With DFT (PBEsol), we obtain for Hf substituting for Ga (Hf_Ga) (2-fold site) in FeGa₃ in P4₂/mnm, No. 136 (sublattice concentration 1/24) (remark: doubtful: the moment doesn't fit the electron count, so bands are partly filled on this k-mesh) a total spin moment per cell of 0.770 μB and a largest local magnetic moment (spin contribution) of 0.123 μB. Calculations on RhPtPd4 in C2/m with PET-MAD-S 1.6 (machine-learned potential) yield a Hill-averaged shear modulus GH of 49.21 GPa, a VRH-averaged elastic modulus E of 136.2 GPa, a Hill-averaged Poisson ratio of 0.383, a longitudinal acoustic velocity (polycrystalline average) of 4.394 km/s, a polycrystalline transverse sound velocity of 1.911 km/s and a Debye temperature from elastic constants of 261.3 K. Calculations on a neutral Y-on-Pt antisite (Y_Pt) in MgYPt₂ in Fm3̄m, No. 225 (32-atom supercell) with r²SCAN+D3(BJ)+SOC yield a mean density of states in a window of roughly ±0.4 eV centred on EF of 0.446 states/eV per atom. Calculations on the (112̄0) surface of RbWCl₆ in R3̄m, No. 166 (14.2 Å slab) with hybrid DFT (HSE06) yield a calculated band-gap energy of 0.0 eV. Calculations on Ta substituting for W (Ta_W) (next to 2 Ge and 8 Si) in WMoGeSi₃ in P4/mmm, No. 123 (sublattice concentration 1/8) with DFT (r2SCAN) yield a unit-cell edge length a of 3.237 Å, a unit cell dimension c of 15.87 Å, an average bond length at the dopant site (10 nearest neighbors) of 2.650 Å and a ΔV_atom/V_atom of 0.441 %. With MACE-MPA-0 (machine-learned potential), we obtain for the (010) surface of BaSnBi2 in Cmcm (12.3 Å film) a surface energy per unit area of 0.4 J/m2. With hybrid DFT (HSE06), we obtain for the (100) surface of PtAu in Cmmm, No. 65 (9.7 Å slab) (remark: doubtful: it includes the strain energy of another functional's geometry) a surface energy per unit area of 1.7 J/m2. With DFT (r2SCAN), we obtain for vanadium substituting for S (4-fold site) in MgS₂O₇ in P1̄, No. 2 (sublattice concentration 1/8) a substitution energy of -1.4 eV. With DFT (r2SCAN), we obtain for the (101̄0) surface of ScZr₂N₃ in P3̄m1, No. 164 (8.3 Å slab) a surface energy per unit area of 3.1 J/m2. Calculations on WRh₃ in P6₃/mmc, No. 194 with DFT (r2SCAN) yield a mean density of states in a window of roughly ±0.4 eV centred on EF of 0.684 states/eV per atom. Calculations on the (010) surface of Mn₂Co₃Al in Cmmm, No. 65 (11.9 Å slab) with DFT (PBEsol) yield a work function φ of 5.0 eV. Calculations on Au₂Ag in Pnma, No. 62 with DFT (PBEsol) yield an average volume per atom of 17 Å3/atom. Calculations on Hf substituting for Sr (Hf_Sr) (next to 4 P and 3 Pt) in Sr₄Pt₃P in Pmm2, No. 25 (sublattice concentration 1/16) with DFT (r2SCAN) yield a substitution energy of 1.0 eV. With PBEsol+DMFT, we obtain for the (110) surface of Nb2CrMn in Fm-3m (6.5 Å film) a largest lasting magnetic moment of any d shell in the paramagnetic regime of 1.685 μB, a largest instantaneous d-shell magnetic moment of 2.588 μB and a quasiparticle mass renormalisation of 2.210. With DFT-LDA, we obtain for the (001) surface of PdPS in P2₁3, No. 198 (5.8 Å slab) a work function φ of 5.4 eV. With hybrid DFT (HSE06), we obtain for Se substituting for As (Se_As) (site 1 of 2) in Al₅P₂As₃ in C2, No. 5 (5.56% Se-doped) (remark: doubtful: differences from other cells or methods may come from unequal k-meshes, smearings or other settings) a calculated widest DOS gap near the Fermi level EF of 2.063 eV.